Simulation summary

We ran r2SCAN+rVV10 on polar orthorhombic HfO2 (space group 29) with cation-site Sc at 6.25% and compensating O vacancies on 1.56% of the O sublattice (in-plane lattice fixed to the polar phase's (111) plane at +3% biaxial strain, most stable orientation of this phase, one Hf30Sc2O63 special quasirandom structure) and found that its average effective coordination number of Sc is 5.9, its average bond distance of Sc to its bonded neighbors is 2.138 Å, its average effective coordination number of Hf is 6.5, its average bond distance of Hf to its bonded neighbors is 2.137 Å, its average effective coordination number of O is 3.3 and its average bond distance of O to its bonded neighbors is 2.139 Å.
We ran r2SCAN+rVV10 on scandium and molybdenum co-doped tetragonal-phase HfO2 (P42/nmc), at 12.5% and 6.25% of cation sites, respectively (unstressed, disorder represented by a single Hf26Sc4Mo2O64 quasirandom cell) (remark: the tetragonal cell is distorted, and is tetragonal only on average) and found that its average effective coordination number of Sc is 6.9, its average bond distance of Sc to its bonded neighbors is 2.181 Å, its average effective coordination number of Hf is 6.7, its average bond distance of Hf to its bonded neighbors is 2.136 Å, its average effective coordination number of Mo is 4.5 and its average bond distance of Mo to its bonded neighbors is 1.833 Å.
We ran r2SCAN+rVV10 on Sc,P-codoped polar orthorhombic HfO2 (Pca2₁) with 3.12% Sc and 3.12% P on the cation sites (unstressed, disorder represented by a single Hf30ScPO64 quasirandom cell) and found that its average effective coordination number of Sc is 6.5, its average bond distance of Sc to its bonded neighbors is 2.159 Å, its average effective coordination number of Hf is 6.6, its average bond distance of Hf to its bonded neighbors is 2.124 Å, its average effective coordination number of P is 4.0 and its average bond distance of P to its bonded neighbors is 1.570 Å.